Computed values

r²SCAN gives the (010) surface of Mg3SeTe2 (space group Cc) (20.0 Å film) an EA of 3.03 eV. r²SCAN gives Sr₅Ag₂In (space group Fmmm) an a-axis lattice constant of 12.17 Å, a b of 12.17 Å and a unit-cell parameter c of 15.88 Å. SevenNet-0 (machine-learned potential) gives Ga substituting for Sn in RhSn2 (space group I4/mcm) (1 in 16) a substitution energy of -0.10 eV. r²SCAN predicts that a neutral As monovacancy (site 2 of 3) in Ba₂MgCu₃As₄ (space group P4̄m2) (30-atom cell) has a density of states N(E) averaged over approximately EF ± 0.4 eV of 0.193 states/eV per atom. r²SCAN gives a neutral Sc monovacancy (site 2 of 2) in ordered Sc₀.₂₅In₀.₃₇₅Ga₀.₃₇₅N (space group Cm) (32-atom cell) (remark: doubtful: the cell, or its vacuum, may be too small for this result) a mean outward displacement of first-shell atoms from the defect site of 0.542 Å and a maximum atomic displacement in the host lattice of 1.018 Å. PET-OMAD-S (machine-learned potential) predicts that Ti2PtCuAl2 (space group P-6m2) has an elastic constant C44 of 40.05 GPa, a polycrystalline Poisson's ratio ν (Hill average) of 0.338, a polycrystalline P-wave velocity of 5.297 km s⁻¹, a transverse acoustic velocity vT in polycrystalline form of 2.622 km s⁻¹ and a θD^el of 357.8 K. r2SCAN+rVV10 predicts that a neutral Br monovacancy (next to 1 Br) in Cs₂AuBr₇ (space group I4/mmm) (30-atom cell, from the pure elements) has a defect formation enthalpy ΔHf of 1.31 eV. r²SCAN predicts that the (11-20) surface of In3AlSb4 (space group P3m1) (6.8 Å film) has a VBM depth below vacuum of 5.16 eV. HISS predicts that a Zr₅Te₄(001) slab (space group I4/m) (7.6 Å film) has a calculated bandgap of 0.00 eV. BEEF-vdW predicts that a Mg₃Sc₄Ru(110) slab (space group P4/mmm) (9.1 Å film) (remark: doubtful: it includes the strain energy of another functional's geometry) has a surface energy σ of 1.26 J m⁻². r²SCAN predicts that I replacing Se in chalcopyrite CuBSe₂ (1 in 16) has a net spin magnetisation per cell of 1 μB and a maximum site-projected spin moment of 0.237 μB. HISS gives As replacing Ge in CaPtGeSi₂ (space group I4mm) (1 in 9) a density of states N(E) averaged over approximately EF ± 0.4 eV of 0.218 states/eV per atom. r²SCAN gives a neutral In vacancy in Mg3Ni2In2 (space group R-3m) (28-atom cell) a density of states N(E) averaged over approximately EF ± 0.4 eV of 0.394 states/eV per atom. r²SCAN gives Li₂BaAs₂ (space group I4/mmm) a formation energy from the elements of -1.03 eV per atom. PBEsol predicts that an IrAlO₄(100) slab (space group Cmmm) (6.2 Å film) has a surface energy σ of 2.10 J m⁻². r²SCAN predicts that a neutral O interstitial in MnCoNi6 (space group C2/m) (32-atom cell, from the pure elements) has a defect formation enthalpy ΔHf of -0.27 eV. SevenNet-l3i5 (machine-learned potential) predicts that a neutral V vacancy (site 1 of 4) in V15Rh (space group Pm-3m) (32-atom cell, Rh-rich) has a defect formation enthalpy ΔHf of 2.58 eV. r2SCAN+rVV10 gives As replacing S (next to 1 Mn and 2 Ti) in TiMnS₄ (space group P2/m) (1 in 24) an a-axis lattice constant of 5.810 Å, a b of 3.359 Å, a unit-cell parameter c of 6.223 Å, an average bond length at the dopant site (3 nearest neighbors) of 2.614 Å and a change in cell volume per atom of 0.277 %. HSE06+D3 predicts that Hf₃Se₄Te₂ (space group C2/m) has a calculated minimum direct band gap of 0.858 eV. HSEsol+SOC gives a (001) film of MgScNi (about 8 Å thick (on the ordered crystal's own axes), with Zn for the outermost Mg) a work function φ of 3.54 eV. OFR2 predicts that La₂AlSi (space group P2₁/m) has a density of states N(E) averaged over approximately EF ± 0.2 eV of 0.923 states/eV per atom. PBEsol+D3 gives Te replacing P in ordered ZnSiP₀.₅As₁.₅ (space group C2) (1 in 4) a calculated widest band gap in the vicinity of the Fermi level of 1.074 eV and a calculated gap between the highest occupied and lowest unoccupied levels of 0.000 eV. HSE06 predicts that a neutral N monovacancy in Ti₂PdN (space group P6₃/mmc) (32-atom cell) has a density of states N(E) averaged over approximately EF ± 0.4 eV of 0.586 states/eV per atom. optB88-vdW predicts that a Zr₃Au₂Zn₄(001) slab (space group C2/m) (21.0 Å film) has a density of states N(E) averaged over approximately EF ± 0.2 eV of 0.721 states/eV per atom. r²SCAN gives a (100) film of Fr2SnI4 (about 9 Å thick (on the ordered crystal's own axes)) an EA of 3.34 eV. PBEsol+DMFT gives Zr₂Nb (space group P4/nmm) a largest long-lived d-shell local moment in the paramagnetic state of 0.127 μB and a largest equal-time local magnetic moment of any d shell of 1.750 μB. HSE06 predicts that Sr2SiGeH12 (space group R-3m) has a density of 2.967 g/cm3, a nearest-neighbor distance averaged over all atoms of 1.741 Å, an a-axis lattice constant of 6.681 Å, a unit-cell parameter c of 12.51 Å, an avg. distance from Ge to its 6 NNs of 1.669 Å and an avg. distance from Si to its 6 NNs of 1.593 Å. PBEsol gives Na substituting for K in KNbO3 (space group Amm2) (1 in 6) a substitution energy of 0.31 eV. optB88-vdW predicts that Se replacing P in LaYP₂ (space group R3̄m) (25% Se) has a density of states N(E) averaged over approximately EF ± 0.4 eV of 0.261 states/eV per atom. PBEsol gives Ga replacing vanadium in D022 VAl₃ (1 in 9) a density of states N(E) averaged over approximately EF ± 0.4 eV of 0.429 states/eV per atom. BLYP predicts that the (100) surface of W2IrRh (space group I4/mmm) (3.9 Å film) (remark: doubtful: it includes the strain energy of another functional's geometry) has a surface energy σ of 2.45 J m⁻². SevenNet-0 (machine-learned potential) gives the (10-10) surface of V2CrB6 (space group P6/mmm) (13.3 Å film) a surface energy σ of 2.52 J m⁻².